DFT results

Calculations on ThB2P2O10 (P2/c) (no spin) with r2SCAN meta-GGA yield a formation energy per atom of -2.80 eV atom⁻¹.

With DFT (PBEsol), we obtain for rhombohedral BaPbF6 (R-3) a formation energy per atom of -2.71 eV atom⁻¹.

Calculations on tetragonal NaMnSb (P4/nmm) with r2SCAN+rVV10 yield a formation energy per atom of -0.49 eV atom⁻¹.

Calculations on trigonal ZnAlCl4 (P-3) with r2SCAN meta-GGA yield a formation energy per atom of -1.51 eV atom⁻¹.

With DFT (PBEsol), we obtain for rhombohedral Rb2Ti3O7 (R-3m) a formation energy per atom of -2.77 eV atom⁻¹.

With r2SCAN meta-GGA, we obtain for Ba3NbSb2NTe (Pnma) a formation energy per atom of -1.28 eV atom⁻¹.

Calculations on hexagonal ThCd3 (P63/mmc) with r2SCAN meta-GGA yield a formation energy per atom of -0.19 eV atom⁻¹.

With r2SCAN meta-GGA, we obtain for orthorhombic PrCoO3 (NSP calculation) a formation energy per atom of -2.49 eV atom⁻¹.

With DFT (PBE), we obtain for triclinic Ta3Ru4Rh2B6 (P1) a formation energy per atom of -0.54 eV atom⁻¹.

With r2SCAN+rVV10, we obtain for Tl2TeO3 (Pna21) a formation energy per atom of -1.00 eV atom⁻¹.